With PBEsol, we obtain for rock-salt yttrium monoselenide (Fm-3m, cubic) (under biaxial strain of +2% in the (001) plane) a resistivity times mean free path, ρλ (in the basal plane) of 10.90 10⁻¹⁶ Ω m², a resistivity times mean free path, ρλ (along c) of 10.46 10⁻¹⁶ Ω m², an energy relative to the unstrained cell of 12.98 meV/atom and a mean in-plane stress, positive in tension of 4.202 GPa.
Calculations on TiHfCN (P3m1, trigonal) with PBE yield a resistivity times mean free path, ρλ (in the basal plane) of 19.52 10⁻¹⁶ Ω m² and a resistivity times mean free path, ρλ (along c) of 7.662 10⁻¹⁶ Ω m².